First-principles data

We ran PET-OMat-S (machine-learned potential) on IrCoW2Mo4 (space group Pm) and found that its formation energy is 0.01 eV/atom.

When a neutral Te vacancy in hexagonal FeTe (space group P63/mmc) (32-atom cell, Te-rich) is calculated with PBE, the formation energy is 2.10 eV.

We ran PET-OMat-S (machine-learned potential) on the neutral point defect In_Bi in InBiO3 (space group R32) (30-atom cell, from the pure elements) and found that its formation energy is -0.99 eV.

When 3R graphite (C) is calculated with rev-vdW-DF2, the lattice constant a is 2.465 Å and the mean distance to the nearest neighbour is 1.423 Å. Experiment gives it a = 2.461, c = 10.064 Å (β graphite).

We ran r2SCAN on the neutral point defect V_In in calcite-type InBO3 (space group R-3c) (40-atom cell) and found that its mean outward shift of the defect site's first shell of neighbours is 0.113 Å and its largest shift of a host atom is 0.125 Å.

When a (110)-oriented CdAgSb surface (space group F-43m) (11.6 Å film) is calculated with PBEsol, the work function is 4.57 eV.

We ran PBEsol on Sc3LiNa2N3Cl3 (space group Cm) and found that its bulk modulus is 65 GPa.

When HfAl4ZnN6 (space group Cm) is calculated with LDA (remark: doubtful: it includes the strain energy of another functional's geometry), the formation energy is -1.57 eV/atom.

When Co3Mn (space group Pm-3m) is calculated with PBEsol, the volume is 10.2 Å³/atom.

We ran r2SCAN on a 2D sheet of Sb2Se3 and found that its ionization potential is 5.84 eV.

We ran PBEsol on a (010)-oriented Ge2SeTe surface (space group Cm) (8.1 Å film) and found that its surface energy is 0.33 J/m2.

We ran PBE on AlGa2P2As (space group P3m1) and found that its electron effective mass is 0.10 m_e.

We ran PET-OMAD-S (machine-learned potential) on Sr4TeSe3 (space group Pm-3m) and found that its formation energy is -1.96 eV/atom.

When MoSiC2 (space group P63mc) is calculated with PBEsol, the density of states within about 0.2 eV of the Fermi level is 0.350 states/eV per atom, the shear modulus (Hill average) is 101.8 GPa, the Young's modulus (Hill average) is 265.2 GPa, the elastic constant C11 is 377.6 GPa, the elastic constant C12 is 155.8 GPa and the elastic constant C13 is 125.1 GPa.

When a (001)-oriented TiN surface (12.7 Å film) is calculated with r2SCAN, the work function is 2.83 eV. Measurements on TiN (Fm-3m) find a work function of 4.7 eV.

We ran PBE on a slab cut parallel to the (100) plane of MnP (about 8 Å thick) and found that its work function is 4.84 eV.